According to r2SCAN+rVV10, WMo3S8 [P-6m2, #187] has an enthalpy of formation of -1.0 eV/atom.